{"formula": "(-111)-oriented monoclinic HfO₂ with a hydroxylated surface holding 2.3 terminal OH, 2.3 bridged OH and 2.3 H₂O per square nanometre", "case": "surface O atom (bonded to H and Hf, and to Mo of the adsorbate; accepting an H bond from O; 0.3 Å below the adsorbate-free surface's top heavy atom) beside intact adsorbed MoF6, coverage 0.76 × 10¹⁴ cm⁻²", "xc": "r2SCAN ΔSCF on r2SCAN+rVV10 geometries", "remark": "its lab check passed, but had no case like this; a bond of the surface opens", "EB(O 1s) (adsorbate-free surface E_vac = 0, calibrated to one experimental line) [eV]": 537.16, "O 1s BE shift from the substrate signal [eV]": 2.42, "O 1s core-level shift excluding final-state screening, relative to the same line of the substrate [eV]": 1.85, "final-state contribution to the O 1s core-level shift relative to the substrate peak [eV]": 0.57}